1. Ti3FeIr2 [P4/mmm], (110) surface plane, 6.2 Å thin film: PBEsol surface energy 2.54 J m-2